DFT results

WMoSe4 [C2/m], sheet, 1 layer by r2SCAN+D3(BJ) → conduction band minimum below the vacuum level 3.74 eV
GaAl2Sb3, (11-20)-cut slab, film thickness ~9 Å, {110}-oriented with respect to the parent cubic axes, As in place of the outermost Sb by DFT (PBE) → conduction band minimum below the vacuum level 4.09 eV